Within r2SCAN meta-GGA, layered hexagonal AlN co-doped with 16.7 cat% Mg and 16.7 cat% Ti, held flat (wz (0001) in-plane lattice, ε$_∥$ = +2%, 1 SQS, Al$_{32}$Mg$_8$Ti$_8$N$_{48}$) (remark: not checked against measurements) is found to have an energy relative to the wurtzite film of 133.8 meV per formula unit.
layered hexagonal (held flat) AlN with Mg on 16.7% of the cation sites and Hf on 16.7% of the cation sites (clamped to the wurtzite phase's (0001) plane at -3% biaxial strain, one quasi-random Al32Mg8Hf8N48 cell) was studied in DFT-LDA (remark: not checked against measurements), where its energy relative to the wurtzite film equals 453.9 meV per formula unit.